DFT results

rev-vdW-DF2 run on dissociation of adsorbed AlH(CH₃)₂Cl into adsorbed AlH(CH₃)Cl and CH₃ on the (101) surface of θ-CuAl₂, Al/Cu-terminated (remark: the barrier may be far too high, as the path may not begin at the reactant's lowest pose) finished: Al-C distance in the transition state (breaking bond) = 2.64 Å, magnitude of the transition state's imaginary frequency (rigid slab) = 140 cm-1, net Bader charge on the adsorbate in the transition state = -0.95 e, zero-point correction to the forward barrier = 0.03 eV